Simulation summary

Co3Pt3Ni2 [Immm], (100) surface, 9.1 Å film by DFT (r2SCAN) -> γ_surf 2.24 J m⁻²
Cs2CeCl6 (dicesium cerium hexachloride) [P-3m1, no. 164] by DFT-LDA -> computed energy band gap 1.92 eV
MoNbTa2Se8 [P-6m2, no. 187], indium-on-niobium substitution (In_{Nb}), 1 in 4 by BEEF-vdW (remark: doubtful: the cells may differ in a second way, such as a distortion that only some of them made, so their differences needn't come from the stated change) -> D(E) averaged from about 0.4 eV below to about 0.4 eV above EF 0.485 states/eV per atom
Ga4NiPd2Ca [R-3m, no. 166], cobalt-on-palladium substitution (Co_{Pd}), 1 in 8 by DFT (r2SCAN) -> unit-cell edge length a 4.162 angstrom, c 26.90 angstrom, ⟨dNN⟩ (dopant site, 7-fold coordination) 2.435 angstrom, lattice volume change on a per-atom basis -1.143 %
BaMg, (101) film, about 12 Å thick by hybrid DFT (HSE06) -> D(E) averaged from about 0.2 eV below to about 0.2 eV above EF 0.831 states/eV per atom
V2PtSe6 [C2/m, no. 12], neutral vacancy on the selenium sublattice (v_{Se}) (next to 3 V), 27-atom cell, from the pure elements by r2SCAN+D3(BJ) -> formation enthalpy 1.47 eV
Bi2GaZr2Hf4 [Amm2, no. 38] by PET-OMAD-S (machine-learned potential) -> compression modulus 106 GPa
(101)-oriented Zn5Pd4Rh surface [P4/mmm, no. 123], 11.9 Å film by DFT (r2SCAN) -> D(E) averaged from about 0.2 eV below to about 0.2 eV above EF 0.309 states/eV per atom
(101)-oriented InAg2Y3 surface [P4/mmm, no. 123], 13.7 Å film by DFT (r2SCAN) -> average distance from each atom to its closest neighbor 3.078 angstrom, height difference between the highest and lowest nuclei in the film 12.38 angstrom, shortest nearest-neighbor distance 2.982 angstrom
SrBaH2Br4 [Pm, no. 6] by DFT (r2SCAN) -> compression modulus 21 GPa
Pt3Fe2VTi6N3 [C2/m, no. 12] by hybrid DFT (HSE06) -> magnetic moment 0.44 Bohr magnetons per atom
Zr2TeSe [Amm2, no. 38] by hybrid DFT (HSE06) -> D(E) averaged from about 0.4 eV below to about 0.4 eV above EF 0.315 states/eV per atom, isotropic shear modulus μ (Hill approximation) 70.64 GPa, E_Hill 175.6 GPa, max. Γ phonon freq. (computed cell) 230.3 1/cm, Poisson's ratio νH in the Hill approximation 0.243, polycrystalline P-wave velocity 5.279 km s⁻¹
TiS2 [R3m], sheet, 5 layers by rev-vdW-DF2 (remark: doubtful) -> electron work function 6.22 eV
Si2GeSb3Te9 [Cm, no. 8] by rev-vdW-DF2 -> E_f -0.03 eV per atom
TiV5Sn2 [P-4m2], neutral V vacancy (next to 2 Ti), 32-atom cell, from the pure elements by hybrid DFT (HSE06) (remark: doubtful: it includes the strain energy of another functional's geometry) -> formation enthalpy 1.07 eV
(100)-oriented Al2GaAuLa surface [Imm2, no. 44], 6.5 Å film by DFT (r2SCAN) -> γ_surf 1.22 J m⁻²
Ba2Au6Tl3In3 [Pm] by hybrid DFT (HSE06) -> atomic volume 25.5 A^3/atom
Y5CN4 [R-3m], (11-20) surface, 6.9 Å film by hybrid DFT (HSE06) (remark: doubtful) -> computed energy band gap 0.48 eV
InRh2Mn [P4/mmm, no. 123], under -1% of biaxial strain in the (001) plane by DFT (r2SCAN) -> D(E) averaged from about 0.4 eV below to about 0.4 eV above EF 0.528 states/eV per atom, electron spin polarization in an energy window around EF 54.73 %, highest spin moment of any atom 3.988 μB
Zn4ScCa [F-43m, no. 216] by DFT-LDA -> D(E) averaged from about 0.4 eV below to about 0.4 eV above EF 0.590 states/eV per atom
MoWSSe3, indium-on-tungsten substitution (In_{W}) in a sheet, 1 in 6 by MS0 (remark: doubtful: it includes the strain energy of another functional's geometry) -> energy of substitution 4.10 eV
NiNbGe [I4/mmm, no. 139] by DFT (r2SCAN) -> unit-cell edge length a 3.634 angstrom, c 12.95 angstrom, density 8.709 g/cm^3, average distance from each atom to its closest neighbor 2.488 angstrom, shortest nearest-neighbor distance 2.406 angstrom
Ir3Zn2 [R-3m], (10-11) surface, 4.7 Å film by DFT (PBEsol) -> γ_surf 2.41 J m⁻²
TiHfGe2O8 [P2, no. 3], neutral vacancy on the oxygen sublattice (V_{O}) (site 3 of 4), 24-atom cell, from the pure elements by DFT (r2SCAN) -> formation enthalpy 4.23 eV
(001)-oriented NiMoB2 surface [Pnma, no. 62], 8.9 Å film by DFT (PBEsol) -> D(E) averaged from about 0.2 eV below to about 0.2 eV above EF 0.373 states/eV per atom
In2Au3Pd4 [C2/m, no. 12] by DFT (PBEsol) -> E_f -0.37 eV per atom
Pd9MnNb2 [P4/mmm, no. 123], neutral niobium antisite on the palladium site (Nb_{Pd}) (site 4 of 4), 24-atom cell, from the pure elements by DFT (PBEsol) -> formation enthalpy 1.02 eV
AlB2-type titanium diboride, chlorine-on-boron substitution (Cl_{B}), 1 in 16 by MACE-MPA-0 (machine-learned potential) -> energy of substitution 6.57 eV
Ba2Sr3InGa5 [P-6m2], Y substituting for Sr (14-fold site), 1 in 12 by DFT (r2SCAN) -> D(E) averaged from about 0.4 eV below to about 0.4 eV above EF 0.548 states/eV per atom
SnCr6Nb2 [Immm, no. 71] by PET-OMat-S (machine-learned potential) -> transverse sound velocity vt of the polycrystalline aggregate 2.980 km s⁻¹, Debye temperature from elastic constants 411.6 K
AlTiRh3Ir3 [Fmmm, no. 69] by DFT (r2SCAN) -> E_f -0.59 eV per atom
Zn6Ag6Sr [C2/m, no. 12], neutral zinc antisite on the silver site (Zn_{Ag}) (site 2 of 3), 26-atom cell by hybrid DFT (HSE06) -> D(E) averaged from about 0.4 eV below to about 0.4 eV above EF 0.269 states/eV per atom